formula, symmetry, case, functional, result
Li2YScSe4, P2/m, -, SevenNet-0 (machine-learned potential), arithmetic mean of the Voigt and Reuss shear moduli 18.99 GPa; E_VRH 49.90 GPa; polycrystalline Poisson's ratio ν (Hill average) 0.314; longitudinal wave speed cL in a polycrystal 4.017 km s⁻¹; vt (polycrystal) 2.093 km s⁻¹; θD from the mean sound velocity 248.1 K
cubic CaSiO3 perovskite, Pm-3m, uniaxially strained by -3% along [001], LDA (VWN), harmonic average of the effective mass of holes over crystal directions 0.832 m0